Computed values

a mean-field microkinetic model on rev-vdW-DF2 (worse than guessing on published processes) gives thermal ALD of ScSi on Sc/Si-terminated ScSi(010) (axes c < a < b) from Sc(Me-amd)Cp2, then SiH4 (doses: 10 Pa for 2 s then 100 Pa for 10 s, with 5 s purges, Me-amd: N,N'-dimethylacetamidinate) (remark: this model missed its lab check; the model has no silicide that is richer in Si; the precursor already loosens a ligand as it lands; the model has no sink for the precursor's carbon, so any that stays limits growth; no growth of ScSi, with solid SiC favoured; that may be false, as this functional puts deposition too far uphill) a net Sc growth per cycle (100 °C) of 0.00 atoms/nm², a net Si growth per cycle (100 °C) of 0.00 atoms/nm², a net Sc growth per cycle (200 °C) of 0.00 atoms/nm², a net Si growth per cycle (200 °C) of 0.00 atoms/nm², a net Sc growth per cycle (400 °C) of 0.00 atoms/nm² and a net Si growth per cycle (400 °C) of 0.00 atoms/nm².